First-principles data

tetragonal lanthanum magnesium cobalt antimonide (La₂MgCoSb) in No. 123 was studied in r²SCAN+rVV10, where its shear modulus equals 37.0 GPa, its Young's modulus equals 92.1 GPa, its Poisson ratio equals 0.24, its density equals 6.16 g/cm³, its hydrostatic bulk modulus equals 59.9 GPa and its universal anisotropy index equals 0.13.
Within HSE06 hybrid DFT, monoclinic silver zinc fluoride (AgZnF₄) in No. 14 is found to have a calculated least direct gap of 2.78 eV.
Within r2SCAN meta-GGA, rhombohedral zirconium titanium selenide (ZrTi₃Se₆) in No. 148 is found to have a mean Bader charge (Zr) of 1.85 e, a mean Bader charge (Ti) of 1.57 e and a mean Bader charge (Se) of -1.09 e.
monoclinic potassium molybdenum oxide (K₂MoO₄) in No. 12 was studied in r²SCAN shifted to the HSE06 gap, where its onset of direct absorption at 1 per μm equals 6.03 eV, its calculated onset above band gap equals 0.16 eV, its onset of direct absorption at 10 per μm equals 6.13 eV, its direct absorption at 589 nm equals 0.00 per μm and its efficiency of an ideal solar cell 0.5 μm thick by direct absorption equals 0.0 %.